Simulation summary

BiLiO₆Sc₂ (R3) by r2SCAN+D3(BJ) → mean electronic dielectric constant ε∞ 4.538, directionally averaged long-wavelength refractive index 2.130
ordered ZnS₀.₅Se₀.₅ (Pmc2₁) by GGA-PBEsol → mean electronic dielectric constant ε∞ 6.603, directionally averaged long-wavelength refractive index 2.570
BrCsFI (I4/mmm) by GGA-PBEsol → mean electronic dielectric constant ε∞ 3.913, directionally averaged long-wavelength refractive index 1.978
ordered Sn₀.₇₅Si₀.₂₅O₂ (Immm) by GGA-PBEsol → mean electronic dielectric constant ε∞ 4.364, directionally averaged long-wavelength refractive index 2.089
KSrCaBiO5 (Imm2) by GGA-PBEsol → mean electronic dielectric constant ε∞ 4.056, directionally averaged long-wavelength refractive index 2.014
Al5As2Sb3 (R3m) by SOGGA (remark: doubtful) → mean electronic dielectric constant ε∞ 11.72, directionally averaged long-wavelength refractive index 3.423
Cd₂HgPbSe₄ (I4̄2m) by GGA-PBEsol → mean electronic dielectric constant ε∞ 8.565, directionally averaged long-wavelength refractive index 2.927
CdHgMg₄S₄Se₂ (Pm) by GGA-PBEsol (remark: doubtful) → mean electronic dielectric constant ε∞ 5.666, directionally averaged long-wavelength refractive index 2.380
CoCu₂IrS₄ (Pm) by GGA-PBEsol (remark: doubtful) → mean electronic dielectric constant ε∞ 18.59, directionally averaged long-wavelength refractive index 4.312
AlAsGa₅N₅ (P3) by GGA-PBEsol (remark: doubtful) → mean electronic dielectric constant ε∞ 7.202, directionally averaged long-wavelength refractive index 2.684
BiKSTe (R3m) by SG4 → mean electronic dielectric constant ε∞ 9.935, directionally averaged long-wavelength refractive index 3.152
Al₂MgS₂Se₂ (C2) by GGA-PBEsol → mean electronic dielectric constant ε∞ 5.222, directionally averaged long-wavelength refractive index 2.285
Cl₄Cu₂Zn (I4̄2m) by SOGGA (remark: doubtful) → mean electronic dielectric constant ε∞ 3.916, directionally averaged long-wavelength refractive index 1.979
NaLiH6Si4O12 (Cc) by GGA-PBEsol → mean electronic dielectric constant ε∞ 2.444, directionally averaged long-wavelength refractive index 1.563
HfO₇Sc₂Si (Cm) by r2SCAN+D3(BJ)-ATM → mean electronic dielectric constant ε∞ 3.561, directionally averaged long-wavelength refractive index 1.887
Al₇As₃P₄ (R3) by GGA-PBEsol → mean electronic dielectric constant ε∞ 8.845, directionally averaged long-wavelength refractive index 2.974
GaAl2AsSb2 (Cm) by N12 (remark: doubtful) → mean electronic dielectric constant ε∞ 12.53, directionally averaged long-wavelength refractive index 3.540
GeO₇SiY₂ (P4₃) by GGA-PBEsol → mean electronic dielectric constant ε∞ 3.643, directionally averaged long-wavelength refractive index 1.909, signed birefringence (nε − nω) -0.017
CdInLiSe₂Te (P1) by GGA-PBEsol (remark: doubtful) → mean electronic dielectric constant ε∞ 7.216, directionally averaged long-wavelength refractive index 2.686
Bi₂O₆SrTi (R3) by r2SCAN+D3(BJ) → mean electronic dielectric constant ε∞ 5.660, directionally averaged long-wavelength refractive index 2.379
ordered LaAl₀.₅Ga₀.₅O₃ (P2₁/c) by r²SCAN → mean electronic dielectric constant ε∞ 4.483, directionally averaged long-wavelength refractive index 2.117
ordered AgAl₀.₅Ga₀.₅S₀.₅Se₁.₅ (P1) by GGA-PBEsol (remark: doubtful) → mean electronic dielectric constant ε∞ 8.068, directionally averaged long-wavelength refractive index 2.840
O₆SnWZn (P3̄1c) by GGA-PBEsol → mean electronic dielectric constant ε∞ 5.766, directionally averaged long-wavelength refractive index 2.401, signed birefringence (nε − nω) -0.102
rhombohedral O₄SrU by GGA-PBEsol → mean electronic dielectric constant ε∞ 6.200, directionally averaged long-wavelength refractive index 2.490, signed birefringence (nε − nω) -0.392
ordered NaBr₀.₅Cl₀.₅ (P4/mmm) by GGA-PBEsol → mean electronic dielectric constant ε∞ 2.747, directionally averaged long-wavelength refractive index 1.657, signed birefringence (nε − nω) -0.004
InAl5As6 (C2) by EV93 → mean electronic dielectric constant ε∞ 8.992, directionally averaged long-wavelength refractive index 2.999
Cs4BeAsP (R3m) by LDA → mean electronic dielectric constant ε∞ 5.514, directionally averaged long-wavelength refractive index 2.348
Al₃As₂BP₂ (Cm) by GAM → mean electronic dielectric constant ε∞ 9.057, directionally averaged long-wavelength refractive index 3.010
C8N4H24BrCl (P21) by HLE16 → mean electronic dielectric constant ε∞ 2.264, directionally averaged long-wavelength refractive index 1.505
CaO₆TeZn₂ (R3) by GGA-PBEsol → mean electronic dielectric constant ε∞ 4.213, directionally averaged long-wavelength refractive index 2.053
BaSrYTaO6 (I-4) by GGA-PBEsol → mean electronic dielectric constant ε∞ 4.588, directionally averaged long-wavelength refractive index 2.142, signed birefringence (nε − nω) 0.031
BrCl₂CsPb (P4/mbm) by GGA-PBEsol (remark: doubtful) → mean electronic dielectric constant ε∞ 4.043, directionally averaged long-wavelength refractive index 2.011